TaO2Cl in Cmcm, No. 63 | r2SCAN+rVV10 | volume: 15.8 Å³ per atom
MnFe3Sb2(PO4)6 in P1, No. 1 | HSE06 | computed band gap: 3.42 eV